We ran PBEsol ΔSCF on r2SCAN+rVV10 geometries on an In atom (bonded to 2 O of the surface) of intact adsorbed InCp on OH-terminated amorphous InGaZnO₄ (6.9 OH nm⁻²) (surface concentration Γ = 0.86 nm⁻²) (remark: not checked against measurements; one small patch, and a learned potential made the glass; the surface is metastable, as it has a lower form; partly dissociated, with a bond stretched by over 18%) and found that its core-level In 3d5/2 binding-energy shift (relative to In bonded to 5 C in gaseous InCp) is -1.19 eV.